DFT results

PET-MAD-S 1.6 (machine-learned potential) predicts that In3P2Sb in Imm2 has a shear modulus (Hill average) of 25.91 GPa, a Young's modulus (Hill average) of 67.40 GPa, a Poisson's ratio (Hill average) of 0.300, a Vickers hardness (empirical estimate) of 3.913 GPa, a longitudinal speed of sound in a polycrystal of 4.206 km/s and a transverse speed of sound in a polycrystal of 2.246 km/s.